formula, symmetry, functional, bulk modulus [GPa]
Pb₄P₅N₃, #146, PET-OMat-S (machine-learned potential), 24